Simulation summary

At the HSE06 level, Pb3 S1 Se2 Sn1 Te1 (Pmm2, no. 25) (remark: doubtful: the cell and its end members may not have kept one structure) shows a formation energy referenced to the Pmm2 phases of Pb4SSe2Te and Sn4SSe2Te of 0.140 meV per atom. At the r2SCAN level, Pb1 S1 Se2 Sn3 Te1 (Pmm2, no. 25) (remark: doubtful: the cell and its end members may not have kept one structure) shows a formation energy referenced to the Pmm2 phases of Pb4SSe2Te and Sn4SSe2Te of -1.480 meV per atom. According to PBEsol, Pb2 S1 Se2 Sn2 Te1 (Pmm2, no. 25) (remark: doubtful: the cell and its end members may not have kept one structure) has a formation energy referenced to the Pmm2 phases of Pb4SSe2Te and Sn4SSe2Te of 9.751 meV per atom.